First-principles data

r²SCAN gives amorphous GeSe with one added Ru atom (charge 0, mean over cells' lowest sites) (remark: this method missed its lab check; a learned potential made the glass) a distance between Ru and the closest atom of 2.40 Å.

r²SCAN gives an extra Ru atom in amorphous CaMgSi2O6 (charge +1, mean over cells' lowest sites) (remark: this method missed its lab check; a learned potential made the glass) a distance between Ru and the closest atom of 2.10 Å.